First-principles data

Formula & Symmetry & Functional & Net moment [μB/atom] \\
\hline
Rb$_{2}$MgVCl$_{6}$ & No. 51 & r²SCAN & 0.0 \\